DFT results

| crystal | case | theory | remark | result |
|---|---|---|---|---|
| RP-structured Sr3Hf2O7 | stress-free, space group Cmc21, the ideal Ruddlesden-Popper cell's axes a ≤ b | PBEsol on r2SCAN+rVV10 geometries | this method missed its lab check | ε_∞ along a 4.22; relative permittivity at optical frequencies for E ∥ b 4.22; optical dielectric constant along the c axis 4.20 |
| CH2C(O)O* dissociation to CHC(O)O* + H* at the (211) surface of rhodium | - | rev-vdW-DF2 | - | length of the breaking C-H bond in the transition state 1.60 angstrom; abs(ν_imag) at the TS, rigid slab 820 cm-1; net atomic Bader charges summed over the adsorbate in the transition state -0.78 e; zero-point energy contribution to the forward activation barrier -0.16 eV |